| Formula | Space group | Case | Theory | Remark | Result |
|---|---|---|---|---|---|
| Zr | P63/mmc | v(Zr) migration, diffusion of a constituent element | optB86b-vdW on r²SCAN geometries | - | intrinsic diffusion activation energy (equilibrium vacancies) 2.68 eV |
| TiSi2 | Fddd | Mo diffusion via vacancies, substitutional on the Ti site, paired with a Ti vacancy, a < b < c setting, chemical potentials limited by the elemental phases or spontaneous vacancy formation, competing compounds neglected | optB86b-vdW on r²SCAN geometries | the same calculation in r2SCAN missed its lab check; diffusion in real samples may be far faster | Q with thermal equilibrium vacancies (Ti-rich limit) 8.81 eV; Q with thermal equilibrium vacancies (Si-rich limit) 7.16 eV |
| TiN | Fm-3m | Zn diffusion via vacancies, substitutional on the N site, paired with a N vacancy, chemical potentials limited by the elemental phases or spontaneous vacancy formation, competing compounds neglected | PBEsol on r²SCAN geometries | the same calculation in r2SCAN missed its lab check; diffusion in real samples may be far faster | Q with thermal equilibrium vacancies (Ti-rich limit) 2.74 eV; Q with thermal equilibrium vacancies (N-rich limit) 5.27 eV |
| Ta4N3 | I4/mmm | Ru diffusion via vacancies, on the Ta site next to a vacancy of Ta, ordered alloy, rich-limit μ from the elements or from spontaneous vacancy formation, ignoring other compounds | RPBE on r²SCAN geometries | the same calculation in r2SCAN missed its lab check; diffusion in real samples may be far faster | Q with thermal equilibrium vacancies (Ta-rich limit) 3.42 eV; Q with thermal equilibrium vacancies (N-rich limit) 3.33 eV |
| NiAl | Pm-3m | Mg diffusion via vacancies, substitutional on the Al site, paired with an Al vacancy, chemical potentials limited by the elemental phases or spontaneous vacancy formation, competing compounds neglected | RPBE on r²SCAN geometries | the same calculation in r2SCAN missed its lab check; an upper bound; diffusion in real samples may be far faster | Q with thermal equilibrium vacancies (Ni-rich limit) 2.50 eV; Q with thermal equilibrium vacancies (Al-rich limit) 3.54 eV |
| TiTaN2 | I41/amd | Cu diffusion via vacancies, atomically ordered alloy, impurity substituting for nitrogen and paired with a vacant nitrogen site | RPBE on r²SCAN geometries | the same calculation in r2SCAN missed its lab check; diffusion in real samples may be far faster | Q with thermal equilibrium vacancies (relative to N2) 3.44 eV |
| Ta2N | P-31m | Sn diffusion via vacancies, substitutional on the Ta site, paired with a Ta vacancy, chemical potentials limited by the elemental phases or spontaneous vacancy formation, competing compounds neglected | r2SCAN | this method missed its lab check; diffusion in real samples may be far faster | Q with thermal equilibrium vacancies (Ta-rich limit) 5.92 eV; Q with thermal equilibrium vacancies (N-rich limit) 4.38 eV |
| Ti2AlC | P63/mmc | v(Al) migration, diffusion of a constituent element | r2SCAN | this method missed its lab check; diffusion in real samples may be far faster | diffusion activation energy at the equilibrium vacancy concentration, bulk Al reference 3.91 eV |
| TiC | Fm-3m | Ru diffusion via vacancies, substitutional on the C site, paired with a C vacancy, chemical potentials limited by the elemental phases or spontaneous vacancy formation, competing compounds neglected | r2SCAN | this method missed its lab check; diffusion in real samples may be far faster | Q with thermal equilibrium vacancies (Ti-rich limit) 1.91 eV; Q with thermal equilibrium vacancies (C-rich limit) 2.71 eV |
| TiAl3 | I4/mmm | Mg migration by the vacancy mechanism, on Al's site, paired with a vacancy of Al, rich limits set by the pure elements or spontaneous vacancies, ignoring other compounds | RPBE on r²SCAN geometries | the same calculation in r2SCAN missed its lab check; an upper bound; diffusion in real samples may be far faster | Q with thermal equilibrium vacancies (Ti-rich limit) 2.57 eV; Q with thermal equilibrium vacancies (Al-rich limit) 3.09 eV |
| HfN | Fm-3m | Co diffusion via vacancies, substitutional on the N site, paired with a N vacancy, chemical potentials limited by the elemental phases or spontaneous vacancy formation, competing compounds neglected | PBEsol on r²SCAN geometries | the same calculation in r2SCAN missed its lab check; diffusion in real samples may be far faster | Q with thermal equilibrium vacancies (Hf-rich limit) 2.84 eV; Q with thermal equilibrium vacancies (N-rich limit) 4.74 eV |
| CoSi2 | Fm-3m | Ag diffusion via vacancies, substitutional on the Si site, paired with a Si vacancy, chemical potentials limited by the elemental phases or spontaneous vacancy formation, competing compounds neglected | RPBE on r²SCAN geometries | the same calculation in r2SCAN missed its lab check; a structure wasn't relaxed in its final electronic state; an upper bound; diffusion in real samples may be far faster | Q with thermal equilibrium vacancies (Co-rich limit) 2.03 eV; Q with thermal equilibrium vacancies (Si-rich limit) 2.65 eV |
| Hf | P63/mmc | W diffusion via vacancies, substituting for Hf, as a complex with a vacant Hf site | r2SCAN | this method missed its lab check on differences between solutes | intrinsic diffusion activation energy (equilibrium vacancies) 3.27 eV; activation energy for diffusion with a frozen-in vacancy concentration 0.75 eV |
| MoN | Pnma | Mo migration by the vacancy mechanism, self-diffusion, axes b < c < a, rich limits set by the pure elements or spontaneous vacancies, ignoring other compounds | optB86b-vdW on r²SCAN geometries | the same calculation in r2SCAN missed its lab check; the perfect host can distort, which makes this less sure; a lower path may be missing; diffusion in real samples may be far faster | Q with thermal equilibrium vacancies (Mo-rich limit) 3.99 eV; Q with thermal equilibrium vacancies (N-rich limit) 2.91 eV |
| Al3Sc | Pm-3m | Ti diffusion via vacancies, substitutional on the Al site, paired with an Al vacancy, chemical potentials limited by the elemental phases or spontaneous vacancy formation, competing compounds neglected | PBEsol on r²SCAN geometries | the same calculation in r2SCAN missed its lab check; an upper bound; diffusion in real samples may be far faster | Q with thermal equilibrium vacancies (Al-rich limit) 2.71 eV; Q with thermal equilibrium vacancies (Sc-rich limit) 2.08 eV |
| TaC | Fm-3m | Zn diffusion via vacancies, substitutional on the C site, paired with a C vacancy, chemical potentials limited by the elemental phases or spontaneous vacancy formation, competing compounds neglected | optB86b-vdW on r²SCAN geometries | the same calculation in r2SCAN missed its lab check; diffusion in real samples may be far faster | Q with thermal equilibrium vacancies (Ta-rich limit) 3.07 eV; Q with thermal equilibrium vacancies (C-rich limit) 3.66 eV |
| Nb4N3 | I4/mmm | Co diffusion via vacancies, substitutional on the Nb site, paired with a Nb vacancy, chemical potentials limited by the elemental phases or spontaneous vacancy formation, competing compounds neglected | r2SCAN | this method missed its lab check; a lower path may be missing; diffusion in real samples may be far faster | Q with thermal equilibrium vacancies (Nb-rich limit) 4.95 eV; Q with thermal equilibrium vacancies (N-rich limit) 3.32 eV |
| CuAl2 | I4/mcm | Hf diffusion via vacancies, substitutional on the Al site, paired with an Al vacancy, chemical potentials limited by the elemental phases or spontaneous vacancy formation, competing compounds neglected | RPBE on r²SCAN geometries | the same calculation in r2SCAN missed its lab check; diffusion in real samples may be far faster | Q with thermal equilibrium vacancies (Cu-rich limit) 1.68 eV; Q with thermal equilibrium vacancies (Al-rich limit) 1.90 eV |
| Ti2N | P42/mnm | Au diffusion via vacancies, substitutional on the Ti site, paired with a Ti vacancy, chemical potentials limited by the elemental phases or spontaneous vacancy formation, competing compounds neglected | r2SCAN | this method missed its lab check; diffusion in real samples may be far faster | Q with thermal equilibrium vacancies (Ti-rich limit) 4.69 eV; Q with thermal equilibrium vacancies (N-rich limit) 2.48 eV |
| ZrN | Fm-3m | Mo migration by the vacancy mechanism, on Zr's site, paired with a vacancy of Zr, rich limits set by the pure elements or spontaneous vacancies, ignoring other compounds | PBEsol on r²SCAN geometries | the same calculation in r2SCAN missed its lab check; diffusion in real samples may be far faster | Q with thermal equilibrium vacancies (Zr-rich limit) 6.91 eV; Q with thermal equilibrium vacancies (N-rich limit) 3.94 eV |
| Ta2C | P-3m1 | Cu diffusion via vacancies, substitutional on the Ta site, paired with a Ta vacancy, chemical potentials limited by the elemental phases or spontaneous vacancy formation, competing compounds neglected | optB86b-vdW on r²SCAN geometries | the same calculation in r2SCAN missed its lab check; diffusion in real samples may be far faster | Q with thermal equilibrium vacancies (Ta-rich limit) 7.66 eV; Q with thermal equilibrium vacancies (C-rich limit) 6.67 eV |
| Mo | Im-3m | Ti migration by the vacancy mechanism, on Mo's site, paired with a vacancy of Mo | optB86b-vdW on r²SCAN geometries | the same calculation in r2SCAN missed its lab check on differences between solutes | intrinsic diffusion activation energy (equilibrium vacancies) 4.23 eV; activation energy for diffusion with a frozen-in vacancy concentration 1.34 eV |
| Ta | Im-3m | Co diffusion via vacancies, substituting for Ta, as a complex with a vacant Ta site | r2SCAN | this method missed its lab check on differences between solutes | intrinsic diffusion activation energy (equilibrium vacancies) 4.38 eV; activation energy for diffusion with a frozen-in vacancy concentration 1.21 eV |
| W2C | P-31m | Al migration by the vacancy mechanism, on W's site, paired with a vacancy of W, rich limits set by the pure elements or spontaneous vacancies, ignoring other compounds | optB86b-vdW on r²SCAN geometries | the same calculation in r2SCAN missed its lab check; diffusion in real samples may be far faster | Q with thermal equilibrium vacancies (W-rich limit) 4.28 eV; Q with thermal equilibrium vacancies (C-rich limit) 4.21 eV |